monoclinic zirconium oxide in P2_1/c, Zr_i defect, charge -1, spin 1/2, about C1 symmetry, nucleus: Zr with 7 O at 2.14 to 2.31 Å and 1 Zr at 2.67 Å, with the most spin by DD-PBE0 on HSE06 geometries (remark: hardly checked against measurements for such a metal; much of the isotropic part may be the PAW potential's error; the isotropic part is numerically unsure by about 3 MHz; the orbital term is left out, and may be large; the isotropic part lacks core polarization) → isotropic component of the ⁹¹Zr hyperfine tensor -2.03 MHz
HfZrO4 in Pc, Cu on Hf's site, polar orthorhombic phase, Hf and Zr in alternate (001) planes, charge -2, spin 1/2, about C1 symmetry, nucleus: Zr with 7 O at 2.02 to 2.37 Å, 3.62 Å from the atom with the most spin by r²SCAN on HSE06 geometries (remark: hardly checked against measurements for such a metal; the isotropic part is numerically unsure by about 3 MHz; the isotropic part lacks core polarization; in a test radical the isotropic part was over 25% off the all-electron value) → isotropic component of the ⁹¹Zr hyperfine tensor -1.42 MHz